formula	case	theory	remark	result
HCOOH(a) → CHOH(a) + O(a) on Ru(101̄5) precovered with 1.2 2,3-dimethylbutadiene/nm²	1.69 nm² cell, dmbd: 2,3-dimethylbutadiene	RPBE//rev-vdW-DF2	any barrier to entering the layer is left out	ETS relative to the gas-phase reactant 0.26 eV
the reaction Rh(acac)(cod)* → Rh(cyclo[CH2CH2CHCHCH2CHCHCH])(acac)* + H* on Rh(111) precovered with 5.7 NH per nm²	1.57 nm² cell, acac: acetylacetonate, cod: 1,5-cyclooctadiene	rev-vdW-DF2	this method missed its lab check on clean surfaces' barriers; any barrier to entering the layer is left out	ETS relative to the gas-phase reactant 0.30 eV
the reaction MoCp(CO)2(NO)* → MoCp(CO)2* + NO* on Mo(110) precovered with 9.1 CO per nm²	1.75 nm² cell	rev-vdW-DF2	this method missed its lab check on clean surfaces' barriers; the barrier may be too high, as the path starts above the reactants' lowest state; the saddle has no imaginary mode on a rigid slab; a lower path, on which other bonds change too, may exist; any barrier to entering the layer is left out	ETS relative to the gas-phase reactant -3.29 eV
dissociation of adsorbed SiF₃CH₃ into adsorbed CH₃ and SiF₃ on the Si-terminated Mo₅Si₃(110) surface	-	RPBE//rev-vdW-DF2	-	ETS relative to the gas-phase reactant 2.28 eV
decomposition of Si₂H₆* to SiH₃SiH₂* + H* over silicon-terminated TaSi₂(101̄2) with preadsorbed bromine (7.9 atoms/nm²)	surface cell area 1.53 nm²	optB88-vdW//rev-vdW-DF2	the same calculation in rev-vdW-DF2 missed its lab check on clean surfaces' barriers; the layer has a lower arrangement that the search missed; the saddle has no imaginary mode on a rigid slab; the surface itself rearranges; the layer rearranges into a higher form than its reference, and a lower one may exist; may include a further rebuilding of the surface; DFT didn't follow the whole path	ETS relative to the gas-phase reactant 0.75 eV
dissociation of adsorbed SiH₃N(CH₃)₂ into adsorbed SiH₂N(CH₃)₂ and adsorbed H on Ni-terminated δ-Ni₂Si(100), axes ordered b < a < c, at a CH₂CHCH₂ precoverage of 2.9 nm⁻²	surface cell area 1.05 nm²	rev-vdW-DF2	this method missed its lab check on clean surfaces' barriers; the layer rearranges into a higher form than its reference, and a lower one may exist; the top lies below the separated reactants or products	ETS relative to the gas-phase reactant -1.42 eV; transition-state destabilisation relative to the clean surface, both energies referenced to the gas (positive = less stable) 0.68 eV
the reaction Ir(EtCp)(chd)* → Ir(chd)* + (EtCp)* on Ir(211) precovered with 1.6 (EtCp) per nm²	1.82 nm² cell, chd: 1,3-cyclohexadiene	rev-vdW-DF2	this method missed its lab check on clean surfaces' barriers; the barrier may be far too high, as the path may not begin at the reactant's lowest pose	ETS relative to the gas-phase reactant -2.22 eV
SiH₂I₂* → SiH₂I* + I* step on Si-terminated NiSi₂(111) at a PF₃ precoverage of 1.7 nm⁻²	surface cell area 1.15 nm²	RPBE//rev-vdW-DF2	any barrier to entering the layer is left out; only an estimate, as no saddle converged	ETS relative to the gas-phase reactant 0.59 eV